sapphire (aluminum oxide), Zr replacing Al by DD-RSH-CAM => shortest Zr–O separation, defect charge -2 2.10 Å, Δr(Zr) from the lattice site, q = -2 0.19 Å, shortest Zr–O separation, defect charge -3 2.11 Å, Δr(Zr) from the lattice site, q = -3 0.27 Å
cubic SrTiO3 [Pm-3m], Zr on Sr's site by DFT-r2SCAN => shortest Zr–O separation, defect charge +2 2.08 Å, Δr(Zr) from the lattice site, q = +2 0.71 Å
wurtzite zinc oxide, Zr replacing Zn by DFT-HSE06 => shortest Zr–O separation, defect charge +2 1.97 Å, Δr(Zr) from the lattice site, q = +2 0.06 Å
ZnInGaO4 [R3m], Zr on Zn's site by DFT-HSE06 => shortest Zr–O separation, defect charge +2 1.98 Å, Δr(Zr) from the lattice site, q = +2 0.05 Å
YAG (YAG) [Ia-3d, no. 230], Zr replacing Al, on the 16a site with 6 O neighbours at a mean 1.92 Å by DD-RSH-CAM => shortest Zr–O separation, defect charge +1 2.05 Å, Δr(Zr) from the lattice site, q = +1 0.00 Å, shortest Zr–O separation, defect charge 0 2.04 Å, Δr(Zr) from the lattice site, q = 0 0.10 Å, shortest Zr–O separation, defect charge -1 2.04 Å, Δr(Zr) from the lattice site, q = -1 0.20 Å